Calculated properties

Task: estimate the r2SCAN+U result for Rb2NaPuBr5 (Cmc21).
Answer: VBM offset between the two spin channels 3.90 eV and conduction band edge splitting ΔEc between spin channels 0.34 eV